Computed values

(101) surface of α-cristobalite SiO2 with 4.9 Q³ silanols/nm², band of the O-H stretch of OH bonded to Hf (the 3rd highest in wavenumber of 3 such; one mode per cell) at the reacting site before the step Hf-O-H* + InMe3 → Hf-O-InMe2* + CH4 (earlier: HfCl4 binds at O-H and loses Cl as HCl, then H2O replaces the grafted group's Cl with OH, releasing HCl (three times)), cell area 1.6 nm²
functional: r2SCAN+rVV10
avg. bond length (stretching bonds): 0.962 Å
Cartesian force constant of the bonded pair projected onto the bond axis: 49.6 eV/Å²

Ru(0001) with hcp-site O at one-quarter-monolayer coverage in a (2×2) arrangement, band of the symmetric C-H stretch of CH3 bonded to N (6 modes per cell) at the reacting site after the step Hf(NMe2)4 → Hf(NMe2)3* + NMe2*, cell area 1.0 nm²
functional: r2SCAN+rVV10
remark: the product may have lower forms
avg. bond length (stretching bonds): 1.100 Å
Cartesian force constant of the bonded pair projected onto the bond axis: 27.7 eV/Å²